DFT results

crystal  symmetry  system  theory  bulk modulus [GPa]
Rb2Au3TlAs2  R-3m  -  r2SCAN+rVV10  30
TiTc3  Fm-3m  -  r²SCAN  269
KRh2Te2  I4/mmm  no spin  r²SCAN  41
Li3Ta2S4Cl  R-3m  -  r²SCAN  80
MoCrB4  R-3m  spin polarisation off  r²SCAN  295
Y2Pd3ZnSi2  P21  -  r²SCAN  121
Sc2MgAu4Al2  Amm2  spin polarisation off  r²SCAN  102
RbLiS  P4/nmm  -  r2SCAN+rVV10  29